Relaxed structures from a DFT study of these cases:
- S on Si's site with added H near the interface of pseudomorphic Si0.75Ge0.25 on Si(001)
- S on Si's site near the interface of pseudomorphic Si0.75Ge0.25 on Si(001)

They can include metastable forms and reference structures, such as a clean host or a free molecule. Learned potentials proposed many of the starting structures, and made any amorphous part.

A periodic cell (Ge30SSi209), relaxed in r2SCAN:
240
Lattice="12.174 0 0 0 12.174 0 0 0 32.9198" pbc="T T T"
Si 7.915 0.6 0.692
Si 11.563 1.855 0.698
Si 3.038 3.032 0.714
Si 6.681 4.287 0.694
Ge 10.344 5.476 0.718
Si 1.83 6.685 0.713
Si 5.47 7.926 0.711
Ge 9.121 9.136 0.718
Ge 0.629 10.31 0.695
Si 4.269 11.566 0.719
Ge 0.013 0.026 2.092
Si 3.66 1.216 2.085
Ge 7.31 2.444 2.087
Si 10.968 3.634 2.11
Si 2.408 4.851 2.065
Si 6.106 6.109 2.06
Si 9.751 7.31 2.123
Si 1.23 8.481 2.112
Si 4.857 9.74 2.092
Si 8.473 10.979 2.092
Ge 4.249 5.497 3.442
Si 7.912 6.71 3.442
Si 1.864 0.611 3.471
Si 5.47 1.798 3.465
Si 9.162 3.031 3.481
Si 0.604 4.275 3.463
Si 11.581 7.896 3.479
Si 3.04 9.136 3.47
Si 6.672 10.354 3.465
Ge 10.308 11.569 3.5
Si 6.089 0.004 4.843
Si 3.613 7.319 4.844
Si 7.297 8.517 4.795
Si 10.974 9.71 4.833
Si 2.467 10.974 4.829
Si 9.722 1.244 4.896
Ge 1.211 2.435 4.872
Ge 4.87 3.627 4.879
Ge 8.533 4.879 4.857
Si 0.005 6.078 4.859
Si 7.889 0.64 6.226
Si 1.823 6.683 6.228
Ge 5.481 7.884 6.207
Ge 9.136 9.081 6.206
Ge 0.621 10.367 6.226
Si 4.263 11.615 6.205
Si 11.536 1.826 6.272
Si 3.032 3.049 6.286
Si 6.707 4.253 6.266
Si 10.383 5.465 6.254
Si 0.001 0.027 7.645
Si 3.657 1.225 7.622
Si 7.305 2.44 7.623
Si 10.96 3.651 7.64
Si 2.43 4.878 7.626
Si 6.081 6.054 7.628
Si 9.724 7.25 7.621
Si 1.21 8.499 7.586
Ge 4.884 9.785 7.602
Ge 8.54 10.976 7.617
Si 1.835 0.629 8.992
Si 5.478 1.854 8.982
Si 9.128 3.031 8.998
Si 0.615 4.266 9.003
Si 4.263 5.446 8.991
Si 7.906 6.649 8.977
Ge 11.557 7.915 9.004
Ge 3.008 9.144 9.002
Si 6.712 10.354 9.003
Si 10.377 11.575 9.024
Ge 6.118 0.026 10.376
Si 9.732 1.212 10.369
Si 1.255 2.453 10.361
Si 4.869 3.645 10.382
Si 8.489 4.844 10.355
Si 0.028 6.076 10.385
Ge 3.661 7.269 10.409
Ge 7.315 8.503 10.378
Si 10.954 9.761 10.411
Si 2.38 10.985 10.375
Ge 11.591 1.797 11.743
Ge 10.323 5.508 11.735
Si 7.951 0.628 11.787
Si 3.049 3.054 11.759
Si 6.691 4.256 11.753
Si 1.811 6.673 11.793
Si 5.5 7.873 11.796
Si 9.139 9.16 11.778
Si 0.609 10.342 11.768
Ge 4.224 11.578 11.763
Si 3.613 1.24 13.148
Si 7.324 2.454 13.127
Si 2.454 4.864 13.147
Si 9.7 7.336 13.14
Si 1.241 8.524 13.124
Ge 10.958 3.658 13.171
Si 6.1 6.062 13.158
Ge 4.881 9.711 13.183
Si 8.527 10.97 13.151
Si 0.012 12.135 13.159
Si 1.828 0.571 14.515
Ge 5.478 1.83 14.524
Si 9.097 3.074 14.534
Si 0.652 4.251 14.513
Si 4.269 5.476 14.524
Si 7.911 6.703 14.529
Ge 11.556 7.945 14.509
Si 10.352 11.56 14.51
Si 3.02 9.104 14.553
Si 6.732 10.358 14.552
Ge 9.718 1.222 15.906
Ge 1.233 2.416 15.914
Si 4.879 3.681 15.919
Si 8.518 4.893 15.91
Ge 0.025 6.065 15.917
Si 3.663 7.296 15.906
Si 7.315 8.519 15.908
Si 10.943 9.777 15.915
Si 2.431 10.937 15.904
Si 6.082 12.152 15.921
Si 7.879 0.598 17.298
Si 11.558 1.826 17.305
Si 3.081 3.05 17.294
Si 6.705 4.275 17.279
Si 10.344 5.458 17.29
Si 1.865 6.683 17.296
Si 5.484 7.918 17.27
Si 9.135 9.144 17.276
Si 0.594 10.365 17.271
Si 4.248 11.555 17.272
Si 0.002 0.001 18.648
Si 3.663 1.212 18.641
Si 7.298 2.442 18.643
Si 6.104 6.1 18.64
Si 9.675 7.283 18.585
Si 1.305 8.551 18.567
Si 4.855 9.734 18.637
Si 8.507 10.952 18.647
Si 10.948 3.646 18.654
Si 2.456 4.864 18.655
Si 1.833 0.612 20.001
Si 5.48 1.827 20.011
Si 9.122 3.042 20.01
Si 0.612 4.261 19.99
Si 4.276 5.485 20.014
Si 7.922 6.703 20.023
S 11.566 7.911 19.992
Si 3.039 9.135 20.021
Si 6.685 10.342 20.01
Si 10.341 11.565 19.991
Si 6.089 0 21.369
Si 9.738 1.21 21.366
Si 1.216 2.442 21.363
Si 4.871 3.654 21.37
Si 8.513 4.869 21.372
Si 0.029 6.006 21.428
Si 3.657 7.309 21.372
Si 7.296 8.522 21.376
Si 10.916 9.828 21.439
Si 2.441 10.965 21.372
Si 7.916 0.602 22.729
Si 11.564 1.827 22.72
Si 3.039 3.052 22.724
Si 6.693 4.259 22.735
Si 10.332 5.483 22.728
Si 1.835 6.713 22.732
Si 5.476 7.915 22.739
Si 9.115 9.12 22.739
Si 0.62 10.349 22.73
Si 4.264 11.571 22.733
Si 12.171 0.003 24.086
Si 3.65 1.225 24.089
Si 7.306 2.43 24.09
Si 10.957 3.655 24.083
Si 2.429 4.874 24.087
Si 6.085 6.086 24.095
Si 9.733 7.302 24.096
Si 1.22 8.528 24.095
Si 4.869 9.744 24.094
Si 8.523 10.956 24.095
Si 5.477 1.827 25.45
Si 0.605 4.267 25.448
Si 1.825 0.614 25.452
Si 9.13 3.043 25.452
Si 4.257 5.48 25.453
Si 7.91 6.693 25.458
Si 11.563 7.915 25.452
Si 3.045 9.136 25.455
Si 6.694 10.35 25.458
Si 10.349 11.565 25.451
Si 6.081 0.002 26.814
Si 9.739 1.218 26.814
Si 1.217 2.442 26.811
Si 4.87 3.652 26.81
Si 8.518 4.865 26.815
Si 12.171 6.089 26.815
Si 3.651 7.307 26.811
Si 7.305 8.522 26.814
Si 10.957 9.741 26.815
Si 2.434 10.963 26.813
Si 7.909 0.608 28.171
Si 11.567 1.831 28.174
Si 3.045 3.048 28.171
Si 6.692 4.257 28.175
Si 10.344 5.476 28.173
Si 1.826 6.7 28.172
Si 5.478 7.911 28.168
Si 9.13 9.133 28.174
Si 0.611 10.35 28.172
Si 4.257 11.57 28.177
Si 0.004 0.003 29.531
Si 3.65 1.224 29.538
Si 7.299 2.431 29.537
Si 10.956 3.654 29.541
Si 2.437 4.875 29.532
Si 6.079 6.085 29.532
Si 9.733 7.302 29.53
Si 1.221 8.526 29.534
Si 4.871 9.737 29.528
Si 8.52 10.96 29.536
Si 1.826 0.612 30.899
Si 5.474 1.828 30.905
Si 9.125 3.04 30.897
Si 0.616 4.265 30.895
Si 4.256 5.482 30.904
Si 7.902 6.697 30.889
Si 11.563 7.909 30.882
Si 3.054 9.127 30.894
Si 6.69 10.35 30.893
Si 10.351 11.574 30.889
Si 8.496 4.867 32.243
Si 0.019 6.098 32.25
Si 7.275 8.516 32.247
Si 10.953 9.737 32.225
Si 2.472 10.962 32.245
Si 9.743 1.219 32.264
Si 1.219 2.439 32.26
Si 4.857 3.654 32.268
Si 3.65 7.306 32.271
Si 6.086 12.172 32.263

A periodic cell (Ge30SSi209, charge +1, net moment 1 μB), relaxed in r2SCAN:
240
Lattice="12.174 0 0 0 12.174 0 0 0 32.9198" pbc="T T T"
Si 7.914 0.599 0.693
Si 11.563 1.854 0.697
Si 3.037 3.032 0.715
Si 6.68 4.286 0.695
Ge 10.343 5.475 0.719
Si 1.829 6.685 0.713
Si 5.469 7.926 0.71
Ge 9.12 9.135 0.718
Ge 0.627 10.31 0.696
Si 4.268 11.565 0.719
Ge 0.012 0.026 2.092
Si 3.658 1.216 2.085
Ge 7.309 2.443 2.087
Si 10.968 3.633 2.11
Si 2.407 4.851 2.066
Si 6.105 6.108 2.06
Si 9.75 7.309 2.123
Si 1.23 8.481 2.112
Si 4.856 9.739 2.091
Si 8.473 10.979 2.092
Ge 4.249 5.497 3.442
Si 7.911 6.71 3.441
Si 1.863 0.61 3.471
Si 5.469 1.798 3.465
Si 9.162 3.03 3.48
Si 0.603 4.275 3.463
Si 11.58 7.895 3.479
Si 3.04 9.136 3.469
Si 6.67 10.353 3.465
Ge 10.306 11.568 3.5
Si 6.088 0.003 4.842
Si 3.612 7.319 4.844
Si 7.295 8.517 4.794
Si 10.973 9.71 4.832
Si 2.465 10.974 4.828
Si 9.721 1.244 4.896
Ge 1.21 2.435 4.872
Ge 4.869 3.627 4.878
Ge 8.532 4.878 4.856
Si 0.004 6.078 4.859
Si 7.888 0.64 6.225
Si 1.823 6.683 6.227
Ge 5.48 7.884 6.207
Ge 9.135 9.081 6.205
Ge 0.62 10.367 6.225
Si 4.261 11.615 6.203
Si 11.535 1.825 6.272
Si 3.031 3.049 6.285
Si 6.707 4.253 6.264
Si 10.382 5.465 6.253
Si 0 0.027 7.644
Si 3.657 1.225 7.621
Si 7.304 2.439 7.621
Si 10.958 3.651 7.639
Si 2.429 4.878 7.625
Si 6.08 6.053 7.626
Si 9.722 7.249 7.619
Si 1.209 8.499 7.584
Ge 4.883 9.786 7.6
Ge 8.539 10.975 7.614
Si 1.835 0.629 8.991
Si 5.477 1.854 8.981
Si 9.126 3.031 8.997
Si 0.614 4.266 9.001
Si 4.262 5.445 8.989
Si 7.904 6.649 8.975
Ge 11.556 7.915 9.001
Ge 3.007 9.144 8.998
Si 6.711 10.355 9.001
Si 10.376 11.575 9.022
Ge 6.118 0.027 10.376
Si 9.731 1.212 10.367
Si 1.254 2.453 10.358
Si 4.867 3.644 10.382
Si 8.486 4.844 10.354
Si 0.026 6.076 10.382
Ge 3.66 7.27 10.405
Ge 7.314 8.503 10.375
Si 10.953 9.761 10.407
Si 2.381 10.985 10.373
Ge 11.59 1.797 11.74
Ge 10.321 5.508 11.73
Si 7.951 0.63 11.786
Si 3.046 3.052 11.758
Si 6.687 4.257 11.753
Si 1.81 6.672 11.788
Si 5.499 7.874 11.792
Si 9.137 9.16 11.774
Si 0.608 10.342 11.764
Ge 4.225 11.578 11.761
Si 3.612 1.237 13.147
Si 7.323 2.457 13.127
Si 2.45 4.864 13.144
Si 9.697 7.336 13.133
Si 1.242 8.524 13.118
Si 8.527 10.97 13.148
Ge 10.956 3.658 13.168
Si 6.094 6.064 13.157
Ge 4.883 9.711 13.181
Si 0.011 12.135 13.156
Si 1.826 0.57 14.515
Ge 5.477 1.83 14.521
Si 9.098 3.077 14.535
Si 0.649 4.25 14.51
Si 4.263 5.476 14.525
Si 7.909 6.703 14.524
Ge 11.555 7.946 14.498
Si 3.02 9.104 14.546
Si 10.351 11.562 14.507
Si 6.734 10.358 14.551
Ge 9.716 1.222 15.903
Ge 1.233 2.417 15.911
Si 4.877 3.68 15.916
Si 8.513 4.896 15.908
Ge 0.022 6.069 15.908
Si 3.659 7.3 15.905
Si 7.314 8.517 15.905
Si 10.944 9.773 15.906
Si 2.433 10.935 15.901
Si 6.082 12.153 15.918
Si 7.877 0.599 17.295
Si 11.557 1.827 17.299
Si 3.08 3.049 17.29
Si 6.702 4.273 17.276
Si 10.349 5.454 17.286
Si 1.858 6.68 17.296
Si 5.483 7.918 17.267
Si 9.137 9.151 17.273
Si 0.587 10.369 17.268
Si 4.248 11.557 17.269
Si 0.002 0.007 18.649
Si 3.663 1.214 18.639
Si 7.296 2.439 18.641
Si 6.101 6.098 18.633
Si 9.672 7.282 18.588
Si 1.297 8.554 18.581
Si 4.855 9.735 18.63
Si 8.498 10.952 18.647
Si 10.946 3.643 18.655
Si 2.462 4.865 18.655
Si 1.83 0.622 20
Si 5.479 1.826 20.009
Si 9.122 3.03 20.009
Si 0.613 4.264 19.983
Si 4.281 5.484 20.014
Si 7.915 6.697 20.029
S 11.566 7.91 19.999
Si 3.043 9.14 20.029
Si 6.677 10.342 20.01
Si 10.339 11.561 19.983
Si 6.086 0.001 21.369
Si 9.737 1.204 21.373
Si 1.216 2.446 21.371
Si 4.872 3.652 21.371
Si 8.513 4.856 21.37
Si 0.023 6.02 21.42
Si 3.661 7.307 21.37
Si 7.29 8.523 21.373
Si 10.927 9.809 21.425
Si 2.441 10.976 21.371
Si 7.911 0.601 22.731
Si 11.564 1.826 22.722
Si 3.042 3.051 22.727
Si 6.691 4.257 22.738
Si 10.325 5.486 22.73
Si 1.837 6.72 22.733
Si 5.476 7.914 22.743
Si 9.114 9.111 22.738
Si 0.628 10.344 22.731
Si 4.265 11.573 22.735
Si 12.166 0.001 24.087
Si 3.649 1.224 24.091
Si 7.305 2.429 24.092
Si 10.96 3.653 24.086
Si 2.425 4.871 24.087
Si 6.084 6.084 24.096
Si 9.735 7.301 24.106
Si 1.217 8.527 24.105
Si 4.869 9.744 24.095
Si 8.527 10.957 24.094
Si 1.825 0.609 25.449
Si 9.129 3.045 25.45
Si 5.477 1.826 25.452
Si 0.605 4.266 25.453
Si 4.254 5.481 25.451
Si 7.907 6.692 25.461
Si 11.563 7.914 25.46
Si 3.047 9.136 25.458
Si 6.697 10.345 25.454
Si 10.349 11.565 25.456
Si 6.085 0.001 26.812
Si 9.74 1.221 26.815
Si 1.214 2.437 26.811
Si 4.865 3.652 26.809
Si 8.518 4.864 26.817
Si 12.17 6.087 26.82
Si 3.65 7.306 26.813
Si 7.305 8.521 26.817
Si 10.956 9.741 26.819
Si 2.434 10.962 26.815
Si 7.909 0.61 28.172
Si 11.566 1.83 28.177
Si 3.043 3.045 28.172
Si 6.688 4.258 28.174
Si 10.342 5.475 28.177
Si 1.826 6.699 28.175
Si 5.477 7.91 28.171
Si 9.129 9.133 28.178
Si 0.611 10.35 28.175
Si 4.259 11.568 28.175
Si 0.003 0.003 29.534
Si 3.651 1.221 29.537
Si 7.297 2.432 29.537
Si 10.955 3.653 29.543
Si 2.435 4.872 29.533
Si 6.078 6.084 29.534
Si 9.732 7.301 29.533
Si 1.22 8.525 29.536
Si 4.871 9.736 29.528
Si 8.52 10.962 29.537
Si 1.827 0.61 30.899
Si 5.473 1.827 30.906
Si 9.123 3.04 30.897
Si 0.615 4.264 30.897
Si 4.255 5.479 30.903
Si 7.901 6.696 30.89
Si 11.563 7.908 30.884
Si 3.053 9.126 30.895
Si 6.69 10.35 30.893
Si 10.35 11.574 30.891
Si 8.495 4.867 32.244
Si 7.275 8.516 32.247
Si 10.952 9.736 32.227
Si 2.471 10.961 32.246
Si 9.741 1.219 32.264
Si 1.219 2.438 32.26
Si 4.856 3.654 32.269
Si 0.018 6.097 32.251
Si 3.649 7.304 32.271
Si 6.085 12.171 32.263

A periodic cell (Ge30SSi209, charge +1, net moment 1 μB), relaxed in r2SCAN:
240
Lattice="12.174 0 0 0 12.174 0 0 0 32.9198" pbc="T T T"
Si 7.909 0.598 0.693
Si 11.558 1.853 0.698
Si 3.033 3.031 0.716
Si 6.676 4.285 0.695
Ge 10.339 5.473 0.72
Si 1.824 6.683 0.714
Si 5.464 7.923 0.711
Ge 9.116 9.134 0.719
Ge 0.623 10.309 0.697
Si 4.264 11.563 0.72
Ge 0.011 0.026 2.093
Si 3.658 1.215 2.085
Ge 7.308 2.443 2.088
Si 10.967 3.633 2.11
Si 2.406 4.85 2.067
Si 6.104 6.108 2.06
Si 9.749 7.309 2.123
Si 1.229 8.48 2.112
Si 4.855 9.738 2.091
Si 8.471 10.978 2.092
Ge 4.249 5.497 3.443
Si 7.91 6.71 3.441
Si 1.863 0.61 3.471
Si 5.469 1.798 3.465
Si 9.162 3.03 3.48
Si 0.603 4.275 3.464
Si 11.58 7.895 3.479
Si 3.039 9.136 3.47
Si 6.67 10.353 3.464
Ge 10.306 11.568 3.5
Si 6.09 0.004 4.842
Si 3.615 7.32 4.845
Si 7.298 8.518 4.793
Si 10.976 9.711 4.832
Si 2.468 10.975 4.829
Si 9.724 1.244 4.896
Ge 1.213 2.435 4.872
Ge 4.872 3.627 4.879
Ge 8.535 4.879 4.855
Si 0.007 6.079 4.859
Si 7.891 0.641 6.224
Si 1.826 6.684 6.227
Ge 5.484 7.888 6.207
Ge 9.139 9.082 6.204
Ge 0.623 10.368 6.225
Si 4.264 11.616 6.204
Si 11.54 1.825 6.271
Si 3.034 3.05 6.285
Si 6.71 4.255 6.263
Si 10.386 5.466 6.252
Si 0.007 0.029 7.645
Si 3.663 1.227 7.621
Si 7.31 2.442 7.62
Si 10.965 3.652 7.637
Si 2.436 4.88 7.625
Si 6.088 6.057 7.623
Si 9.729 7.252 7.618
Si 1.216 8.501 7.585
Ge 4.889 9.789 7.602
Ge 8.546 10.978 7.613
Si 1.842 0.63 8.992
Si 5.484 1.857 8.98
Si 9.135 3.031 8.994
Si 0.62 4.267 9
Si 4.271 5.45 8.986
Si 7.913 6.652 8.973
Ge 11.562 7.917 9.001
Ge 3.014 9.146 8.999
Si 6.72 10.36 9.001
Si 10.382 11.577 9.023
Si 8.5 4.846 10.348
Ge 6.13 0.033 10.377
Si 9.739 1.215 10.367
Si 1.261 2.455 10.358
Si 4.879 3.652 10.377
Si 0.036 6.079 10.381
Ge 3.67 7.273 10.406
Ge 7.325 8.507 10.372
Si 10.962 9.764 10.408
Si 2.392 10.987 10.376
Ge 11.597 1.8 11.742
Si 3.057 3.063 11.749
Si 6.705 4.258 11.745
Ge 10.331 5.511 11.73
Si 7.962 0.636 11.792
Si 1.82 6.675 11.787
Si 5.512 7.876 11.789
Si 9.146 9.163 11.775
Si 0.617 10.346 11.765
Ge 4.239 11.58 11.762
Si 3.629 1.252 13.133
Si 7.337 2.466 13.133
Si 2.46 4.868 13.144
Si 6.117 6.063 13.145
Si 9.71 7.34 13.134
Si 1.254 8.528 13.116
Ge 10.966 3.664 13.171
Ge 4.901 9.712 13.182
Si 8.539 10.973 13.151
Si 0.021 12.139 13.157
Si 1.845 0.59 14.496
Ge 5.487 1.835 14.52
Si 9.111 3.088 14.545
Si 0.657 4.259 14.516
Si 4.289 5.474 14.505
Si 7.922 6.706 14.524
Ge 11.567 7.95 14.499
Si 3.034 9.11 14.541
Si 10.362 11.561 14.512
Si 6.752 10.357 14.56
Ge 9.725 1.225 15.904
Ge 1.24 2.419 15.91
Si 4.882 3.684 15.914
Si 8.524 4.91 15.922
Ge 0.033 6.08 15.916
Si 3.69 7.293 15.877
Si 7.337 8.512 15.917
Si 10.962 9.773 15.912
Si 2.455 10.96 15.873
Si 6.092 12.156 15.917
Si 0.625 10.394 17.235
Si 7.886 0.601 17.294
Si 11.565 1.826 17.302
Si 3.082 3.057 17.292
Si 6.704 4.274 17.278
Si 10.362 5.472 17.311
Si 1.899 6.686 17.265
Si 5.492 7.92 17.264
Si 9.163 9.145 17.296
Si 4.258 11.563 17.265
Si 1.445 8.608 18.467
Si 0.013 0 18.646
Si 3.665 1.218 18.636
Si 7.295 2.438 18.641
Si 6.081 6.093 18.633
Si 4.886 9.746 18.627
Si 8.513 10.956 18.648
Si 10.941 3.639 18.658
Si 2.451 4.876 18.652
Si 9.671 7.283 18.664
Si 1.829 0.635 19.999
Si 5.477 1.826 20.01
Si 9.12 3.014 20.012
Si 0.595 4.29 19.984
Si 4.265 5.484 20.016
Si 7.879 6.68 20.044
Si 3.078 9.159 20.01
Si 6.697 10.347 20.009
Si 10.355 11.534 19.983
S 11.438 7.87 20.102
Si 9.736 1.182 21.375
Si 1.202 2.46 21.369
Si 4.859 3.65 21.371
Si 8.495 4.836 21.378
Si 12.121 6.05 21.424
Si 3.64 7.314 21.361
Si 7.269 8.519 21.379
Si 10.89 9.739 21.424
Si 2.431 10.975 21.36
Si 6.08 12.171 21.368
Si 7.901 0.596 22.733
Si 11.555 1.822 22.723
Si 3.03 3.049 22.727
Si 6.672 4.248 22.744
Si 1.804 6.728 22.717
Si 5.451 7.911 22.745
Si 0.612 10.32 22.712
Si 4.251 11.569 22.732
Si 10.291 5.464 22.758
Si 9.078 9.103 22.762
Si 3.636 1.219 24.089
Si 7.291 2.422 24.096
Si 10.942 3.636 24.101
Si 2.402 4.873 24.074
Si 6.068 6.082 24.096
Si 9.714 7.293 24.121
Si 1.202 8.523 24.108
Si 4.853 9.743 24.096
Si 8.504 10.957 24.107
Si 12.15 12.159 24.073
Si 1.809 0.597 25.44
Si 4.233 5.481 25.444
Si 5.461 1.82 25.453
Si 9.111 3.035 25.46
Si 0.592 4.26 25.453
Si 7.886 6.686 25.471
Si 11.548 7.909 25.465
Si 3.033 9.133 25.46
Si 6.676 10.342 25.462
Si 10.336 11.559 25.456
Si 9.728 1.212 26.82
Si 1.202 2.427 26.805
Si 4.848 3.65 26.804
Si 8.504 4.858 26.823
Si 12.159 6.081 26.821
Si 3.636 7.302 26.814
Si 7.289 8.519 26.823
Si 10.944 9.738 26.822
Si 2.421 10.958 26.816
Si 6.07 12.172 26.818
Si 7.897 0.604 28.176
Si 11.556 1.826 28.177
Si 3.03 3.037 28.169
Si 6.672 4.254 28.175
Si 10.331 5.471 28.179
Si 1.814 6.694 28.176
Si 5.463 7.906 28.175
Si 9.117 9.13 28.18
Si 0.599 10.347 28.177
Si 4.245 11.564 28.179
Si 12.169 0 29.535
Si 3.641 1.219 29.539
Si 7.286 2.429 29.537
Si 10.947 3.65 29.544
Si 2.426 4.866 29.531
Si 6.068 6.08 29.535
Si 9.724 7.299 29.534
Si 1.211 8.522 29.537
Si 4.86 9.733 29.531
Si 8.51 10.958 29.541
Si 1.819 0.608 30.901
Si 5.465 1.824 30.907
Si 9.114 3.037 30.896
Si 0.607 4.262 30.897
Si 4.245 5.475 30.903
Si 7.893 6.693 30.89
Si 11.555 7.906 30.886
Si 3.044 9.123 30.897
Si 6.681 10.347 30.895
Si 10.342 11.572 30.893
Si 8.49 4.865 32.244
Si 7.269 8.514 32.248
Si 10.947 9.735 32.228
Si 2.466 10.959 32.247
Si 9.735 1.218 32.265
Si 1.214 2.436 32.261
Si 4.851 3.651 32.27
Si 0.013 6.095 32.252
Si 3.643 7.301 32.272
Si 6.08 12.169 32.265
